{"formula": "boron nitride", "sg": "Fmm2, orthorhombic", "case": "atomically thin sheet, 5-layer-thick film", "xc": "HSE06@PBE", "ionization potential [eV]": 6.67}
{"formula": "MgHgZnTe3", "sg": "P3m1", "case": "neutral Hg-on-Zn antisite, 24-atom cell", "xc": "r2SCAN+rVV10+SOC", "theoretical width of the largest electronic gap close to E_F [eV]": 0.446, "theoretical E_LUMO − E_HOMO [eV]": 0.446}
{"formula": "Ti4Fe8SnC3", "sg": "Pm-3m", "xc": "PET-OMat-S (machine-learned potential)", "remark": "doubtful: the cell and its end members may not have kept one structure", "excess enthalpy over a mechanical mixture of Fm3̄m TiFe₂Sn and Fm3̄m TiFe₂C [meV/atom]": 121.7}
{"formula": "Si₂GeO₆", "sg": "C222, orthorhombic", "xc": "MACE-MPA-0+D3(BJ) (machine-learned potential)", "average volume per atom [Å³/atom]": 14.6}
{"formula": "aluminium oxide", "case": "slab model of the (0001) surface, approximately 9 Å thick, with Ga on the outermost Al sites", "xc": "HSE06 hybrid DFT", "E_vac − E_CBM [eV]": 1.94}
{"formula": "TiIrO₄", "sg": "Cmmm, orthorhombic", "case": "indium substituting for iridium, 1 out of 4", "xc": "DFT (PBE)", "lattice parameter a [Å]": 6.562, "b-axis length [Å]": 6.590, "c [Å]": 3.100, "mean distance between the dopant and its 6 nearest neighbours [Å]": 2.142, "relative variation of the volume per atom [%]": 2.368}
{"formula": "fluorite-type CoSi2", "sg": "Fm-3m", "case": "(111) surface, 9.2 Å film", "xc": "WC", "remark": "doubtful: it includes the strain energy of another functional's geometry", "E_surf [J/m^2]": 1.72}
{"formula": "hexagonal trisodium bismuthide", "sg": "P6₃/mmc, hexagonal", "case": "(0001) facet, 9.6 Å thick film", "xc": "DFT (PBEsol)", "ionization potential [eV]": 2.86}
{"formula": "GeSiO₄", "sg": "P2₁/c, monoclinic", "case": "(010) facet, 8.7 Å thick film", "xc": "r2SCAN meta-GGA", "E_vac − E_CBM [eV]": 5.47}
{"formula": "EuGe2-type strontium digermanide", "case": "(112̄0) facet, 6.2 Å thick film", "xc": "DFT (PBEsol)", "WF [eV]": 3.66}
{"formula": "C54 titanium digermanide", "sg": "Fddd, orthorhombic", "case": "(001) facet, 6.6 Å thick film", "xc": "DFT (PBEsol)", "density of electronic states g(E) within roughly 0.2 eV on either side of the Fermi level [states/eV per atom]": 1.031}
{"formula": "MgO", "sg": "Fm-3m", "xc": "GW (G0W0 from PBE)", "theoretical bandgap [eV]": 7.30, "lab value": "band gap 7.7 eV (rock salt)"}
{"formula": "Sc₃AlN₄", "sg": "C2/m, monoclinic", "case": "(010) facet, 6.2 Å thick film", "xc": "DFT (PBE)", "average distance from each atom to its closest neighbor [Å]": 1.985, "film thickness measured between the outermost atomic centers [Å]": 4.685, "shortest interatomic distance [Å]": 1.875}
{"formula": "Pt₂AuAg", "sg": "C2/m, monoclinic", "xc": "DFT (PBEsol)", "remark": "without LO-TO splitting", "highest-frequency Γ mode without LO–TO splitting [cm⁻¹]": 197}
{"formula": "GePbSi₂C₃Sn", "sg": "Pm, monoclinic", "xc": "MACE-MPA-0 (machine-learned potential)", "ΔE_f [eV per atom]": 0.54}
{"formula": "Pb₂SSe", "sg": "P4/nmm, tetragonal", "case": "(100) facet, 4.3 Å thick film", "xc": "r2SCAN meta-GGA", "remark": "doubtful: it includes the strain energy of another functional's geometry", "E_surf [J/m^2]": 0.22}
{"formula": "α-VSO₅", "sg": "P4/n, tetragonal", "case": "neutral hydrogen interstitial, 28-atom simulation cell", "xc": "r2SCAN meta-GGA", "remark": "doubtful: two programs disagree under PBEsol", "largest on-site spin moment [Bohr magnetons]": 1.806}
{"formula": "stannite-type copper zinc tin sulfide", "case": "gallium substituting for tin, 1 out of 4", "xc": "r2SCAN meta-GGA", "substitution energy [eV]": -0.85}
{"formula": "LiSrN", "sg": "P4₂/mmc, tetragonal", "case": "neutral strontium self-interstitial, 24-atom simulation cell", "xc": "r2SCAN meta-GGA", "largest on-site spin moment [Bohr magnetons]": 0.000}
{"formula": "BaAlSiH", "sg": "P3m1, trigonal", "case": "zinc substituting for aluminum, 1 in every 9, with +0.5% equibiaxial strain parallel to (0001) in the ordered crystal's frame", "xc": "PBEsol+D3(BJ)", "remark": "doubtful", "total spin magnetic moment of the cell [Bohr magnetons]": 0.002, "largest on-site spin moment [Bohr magnetons]": 0.000}
{"formula": "Al₂SbP", "sg": "R3m, rhombohedral", "case": "(112̄0) facet, 8.2 Å thick film", "xc": "HSE06 hybrid DFT", "theoretical direct gap E_g,dir [eV]": 1.857}
{"formula": "Ti₂Mo₂TeSe₇", "case": "atomically thin sheet", "xc": "HSE06 hybrid DFT", "remark": "doubtful: the gap is so narrow that the bands may be crossed or inverted", "theoretical bandgap [eV]": 0.14}
{"formula": "TiSn₄S₁₀", "sg": "C2/m, monoclinic", "case": "atomically thin sheet, 2-layer-thick film", "xc": "PBE+D3(BJ)", "cleavage energy [J/m^2]": 0.37}
{"formula": "ZrRe2", "sg": "P63/mmc", "case": "neutral Re vacancy (site 2 of 2), 36-atom cell", "xc": "DFT (PBE)", "average outward breathing displacement of the defect's nearest neighbours [Å]": -0.074, "maximum change in position of a host atom [Å]": 0.074}
{"formula": "Zn5Se3Te2", "sg": "Imm2", "case": "(100) surface, 6.2 Å film", "xc": "HSE06@PBE", "E_vac − E_CBM [eV]": 3.45}
{"formula": "GaAl2N3", "sg": "Cmc21", "case": "neutral N-on-Ga antisite, 24-atom cell", "xc": "HSE06@PBE", "theoretical E_LUMO − E_HOMO [eV]": 1.474}
{"formula": "Al", "case": "(0001) film, about 12 Å thick, with Cu for the outermost Al", "xc": "DFT (PBE)", "average distance from each atom to its closest neighbor [Å]": 2.606, "distance between the outermost atomic planes [Å]": 8.495, "distance from a substituted site to the nearest host atom in the film [Å]": 2.550}
{"formula": "monoclinic cobalt monogermanide", "xc": "DFT (PBEsol)", "density of electronic states g(E) within roughly 0.2 eV on either side of the Fermi level [states/eV per atom]": 0.561}
{"formula": "Mg₂TeS", "sg": "P4̄m2, tetragonal", "case": "neutral magnesium self-interstitial, 32-atom simulation cell", "xc": "DFT (PBE)", "maximum change in position of a host atom [Å]": 0.860}
{"formula": "Ge4STeSe2", "sg": "Pm", "xc": "DFT-LDA", "directionally averaged hole effective mass (harmonic mean) [m₀]": 0.770}
{"formula": "MoGeO₄", "sg": "Cmmm, orthorhombic", "case": "(010) facet, 10.1 Å thick film", "xc": "r2SCAN meta-GGA", "remark": "not the ground state; doubtful: it includes the strain energy of another functional's geometry", "E_surf [J/m^2]": 1.02}
{"formula": "GaAl₂As₃", "sg": "P3m1, trigonal", "xc": "r2SCAN meta-GGA", "lattice parameter a [Å]": 4.013, "c [Å]": 9.824}